First-principles data

## KW2As2 in I4/mmm
r²SCAN results
net magnetization: 0.00 Bohr magnetons per atom

## fourfold-coordinated vacancy adjacent to one Y dopant in polar HfO2 at Δμ(O) = −2 eV
VASP (HSE06 single points, Freysoldt) results
trap depth of the first electron: 2.32 eV
optical ionization energy of the first trapped electron: 3.64 eV
correlation energy U of the defect center: 0.378 eV

## La2AuO2 in I4/mmm
r2SCAN+rVV10 results
mean atomic volume: 20.9 Å3/atom

## KCu4Sn2 in R-3m
r²SCAN results
heat of formation: -0.06 eV per atom